DFT results

Task: estimate the DFT-LDA result for Pb₂ZrRuO₆ in No. 25.
Answer: computed band gap 0.00 eV